Computed values

* CuFeO(OH)2F [P1], element: Fe: r²SCAN+U+V average U value from linear response theory with r²SCAN 5.09 eV, metal–ligand ⟨V⟩ (LR, r2SCAN) 0.81 eV
* chromium silicon tritelluride [R$\bar{3}$], element: Cr: r²SCAN+U+V average U value from linear response theory with r²SCAN 6.34 eV, metal–ligand ⟨V⟩ (LR, r2SCAN) 0.35 eV
* MnCs$_{2}$Cl$_{6}$ [Fm$\bar{3}$m], element: Mn: r²SCAN+U+V average U value from linear response theory with r²SCAN 5.61 eV, metal–ligand ⟨V⟩ (LR, r2SCAN) 0.11 eV